Computed values

Within r2SCAN, Au2CuSn3 in C2/m (-1.2% biaxial strain in the (100) plane) is found to have a density of states within about 0.4 eV of the Fermi level of 0.348 states/eV per atom, an energy relative to the unstrained cell of 2.904 meV/atom and a mean in-plane stress, positive in tension of -1.677 GPa.